{"compound": "Ca2FePtO6", "space_group": "P2_1/c", "method": "r2SCAN+U", "formation energy per atom [eV per atom]": -2.04}
{"compound": "Ca3AsP2", "space_group": "P-62m", "method": "r2SCAN+rVV10", "formation energy per atom [eV per atom]": -1.28}
{"compound": "ordered CoGe0.5Si0.5", "space_group": "P2_1", "method": "DFT (r2SCAN)", "formation energy per atom [eV per atom]": -0.22}
{"compound": "KAuSe2", "space_group": "P4/mbm", "method": "DFT (r2SCAN)", "formation energy per atom [eV per atom]": -0.71}
{"compound": "LaAsP4", "space_group": "P21/m", "method": "hybrid DFT (HSE06)", "formation energy per atom [eV per atom]": -0.66}
{"compound": "CsLiCrO4", "space_group": "P2_1/c", "method": "DFT (r2SCAN)", "formation energy per atom [eV per atom]": -2.17}
{"compound": "MgZr4O9", "space_group": "C2/m", "method": "DFT (r2SCAN)", "formation energy per atom [eV per atom]": -3.57}
{"compound": "CoCu3Al6", "space_group": "P3m1", "method": "DFT (r2SCAN)", "formation energy per atom [eV per atom]": -0.31}